With r²SCAN, we obtain for the Hf-Ti-Al compound HfTiAl6 in P4/mmm, tetragonal a formation energy from the elements of -0.41 eV atom⁻¹. With r2SCAN+D3(BJ), we obtain for K2ScInO4 in P2/m an εs of 12.7. With PET-OMAD-S (machine-learned potential), we obtain for Pd2CuSn4 in R-3m (at 3 GPa) (remark: without LO-TO splitting) a top zone-centre optical mode of 240 cm^-1. Calculations on niobium disilicide in Cmcm, orthorhombic with r²SCAN yield a density of 5.495 g/cm³, a mean distance to the closest neighbouring atom of 2.516 Å, an a of 3.542 Å, a unit-cell parameter b of 14.26 Å, a length of lattice vector c of 3.568 Å and an average Nb-site bond length (10 nearest neighbors) of 2.712 Å. Experimentally, NbSi2 (P6222) has a density of 5.7 g/cm³ (X-ray).